Simulation summary

Pt<sub>5</sub>PdGe<sub>2</sub>Si(0 1 0) surface in Amm2, t<sub>film</sub> = 5.7 Å
functional: r2SCAN
mean distance to the nearest neighbour: 2.446 Å
distance between the film's outermost nuclei: 4.100 Å
shortest distance between two atoms: 2.442 Å

BaSi2 in P4332, (001) surface, 8.3 Å film
functional: TASK
work function: 2.82 eV

LaNi2In in Pmma, Hg substituting for In, 1 in 8
functional: MACE-MPA-0 (machine-learned potential)
substitution energy: 0.17 eV

Ti<sub>2</sub>SnO<sub>6</sub>(10-10) surface in P-31m, t<sub>film</sub> = 13.0 Å
functional: r2SCAN+D3(BJ)-ATM
electron affinity: 4.69 eV

KAgCl3 in C2/c
functional: BEEF-vdW
remark: doubtful: it relaxed to a cell whose proportions differ from the given one's by over 8%
volume: 31.4 Å³/atom

WMo<sub>7</sub> in R-3m, Nb-on-Mo substitution (site 1 of 3), 1 in every 28 substituted
functional: r2SCAN
lattice constant a: 8.929 Å
lattice constant c: 10.94 Å
mean distance from the doped site to its 8 nearest neighbours: 2.752 Å
change in volume per atom: 0.370 %

kesterite-type Cu<sub>2</sub>ZnGeTe<sub>4</sub>, Ca-on-Zn substitution, 1 in every 4 substituted
functional: PBEsol
substitution energy: -1.08 eV

HfPd<sub>3</sub> in Pm-3m
functional: rMS-RPBEl
remark: doubtful: the average over energy may be far from the value at the Fermi level itself, and can even change the other way
density of states within about 0.4 eV of the Fermi level: 0.418 states/eV per atom

Rb2MnHgCl6 in R-3, neutral Cl vacancy, 30-atom cell, from the pure elements
functional: r2SCAN+rVV10
remark: not the ground state
formation energy: 2.33 eV

BaAg<sub>2</sub>GeSeS<sub>3</sub> in Cm
functional: r2SCAN
hole mass (harmonic mean over directions): 0.526 m_e

Cu2Te in C2/m, neutral Cu vacancy (11-fold site), 24-atom cell
functional: r2SCAN+D3(BJ)+SOC
density of states within about 0.4 eV of the Fermi level: 0.255 states/eV per atom

InCrO<sub>2</sub> in R-3m
functional: PBEsol+DMFT
largest lasting moment of a d shell in the paramagnet: 2.913 μB
largest instantaneous moment of a d shell: 3.060 μB

Nb<sub>4</sub>AlC<sub>2</sub>P in P-6m2, neutral Al-on-Nb antisite (site 1 of 2), 32-atom supercell, referenced to the pure elements
functional: r2SCAN+SOC
formation energy: 2.36 eV

β-strontium carbodiimide(11-20) surface in R-3m, t<sub>film</sub> = 5.9 Å
functional: PBEsol
surface energy: 0.64 J/m2

Ca<sub>2</sub>Ir<sub>3</sub>Si in R-3m, neutral Ca vacancy, 24-atom supercell, referenced to the pure elements
functional: HSE06
remark: doubtful: it includes the strain energy of another functional's geometry
formation energy: 3.09 eV

V<sub>3</sub>CrSe<sub>8</sub> in R-3m, free-standing 2D crystal, 1 ML
functional: HSE03
remark: doubtful
work function: 5.73 eV

KAgSiF<sub>6</sub> in P312, Ca-on-Ag substitution, 1 in every 6 substituted
functional: HSE06
theoretical widest gap near the Fermi level: 5.045 eV
theoretical gap between filled and empty levels: 0.000 eV

vacancy-ordered double perovskite rubidium hexachlorohafnate in Fm-3m, neutral H interstitial, 36-atom supercell
functional: PBEsol
net spin moment of the cell: 1 μB
largest spin moment on one atom: 0.211 μB

YCo<sub>2</sub>Ga<sub>2</sub> in Cmme, Ti-on-Y substitution, 1 in every 6 substituted
functional: r2SCAN
substitution energy: 1.69 eV

Cu2NiZnTe4 in I-42m, Bi substituting for Te, 1 in 16
functional: MS0
density of states within about 0.4 eV of the Fermi level: 0.655 states/eV per atom

Ru<sub>2</sub>CoNi<sub>2</sub>Al<sub>3</sub>(11-20) surface in R3m, t<sub>film</sub> = 10.2 Å
functional: PBEsol
work function: 4.88 eV

Zr<sub>3</sub>In<sub>2</sub>Al in P4/mmm, Zn-on-Al substitution, 1 in every 4 substituted
functional: PBEsol
density of states within about 0.4 eV of the Fermi level: 0.696 states/eV per atom

Co<sub>2</sub>Pt<sub>3</sub> in I4/mmm
functional: MEAM (force field)
volume: 13.8 Å³/atom

triiron silicide (Fe<sub>3</sub>Si) in P6<sub>3</sub>/mmc, (0001) surface plane, t<sub>film</sub> = 6.1 Å
functional: vdW-DF-C09
net magnetic moment: 1.37 μB/atom

ZrRuAl in P-62m
functional: MS-B86bl
remark: doubtful: it includes the strain energy of another functional's geometry
formation energy: -0.64 eV/atom

Mo<sub>4</sub>W<sub>2</sub>Si<sub>3</sub> in C2
functional: PET-OMat-S (machine-learned potential)
shear modulus (Hill average): 40.64 GPa
Young's modulus (Hill average): 111.6 GPa
highest zone-centre vibration of the computed cell: 447.0 cm⁻¹
Poisson's ratio (Hill average): 0.373
longitudinal speed of sound in a polycrystal: 4.836 km/s
transverse speed of sound in a polycrystal: 2.176 km/s

CaFeIrP<sub>2</sub> in I-4m2, S-on-P substitution, 1 in every 10 substituted
functional: r2SCAN
remark: doubtful: the cells may differ in a second way, such as a distortion that only some of them made, so their differences needn't come from the stated change
substitution energy: 0.66 eV

Rb2AgCl7 in C2/m, (100) surface, 10.0 Å film
functional: HSE06
mean distance to the nearest neighbour: 2.487 Å
distance between the film's outermost nuclei: 10.53 Å
shortest distance between two atoms: 2.162 Å

AgAuSnTiTe4 in C2
functional: HSE06
remark: doubtful: it includes the strain energy of another functional's geometry
energy of mixing from Ag2SnTiTe4 and Au2SnTiTe4 in the Fmm2 structure: 0.609 meV/atom

CaAuIn in Pnma, (100) surface, 7.3 Å film
functional: WC
work function: 2.15 eV

monoclinic RhBi<sub>2</sub>(0 1 0) surface, t<sub>film</sub> = 13.6 Å
functional: HSE06
density of states within about 0.2 eV of the Fermi level: 0.322 states/eV per atom

Mg<sub>2</sub>Cd<sub>3</sub>SSe<sub>4</sub>(11-20) surface in R3m, t<sub>film</sub> = 8.4 Å
functional: HISS
remark: doubtful: it includes the strain energy of another functional's geometry
surface energy: 0.42 J/m2